First-principles data

HSE06+MBD (on r²SCAN+rVV10's structures) gives As4S3 (space group P21/m) (scheme: MBD, parts: molecules) a lattice energy in HSE06+MBD of 75.1 kJ/mol.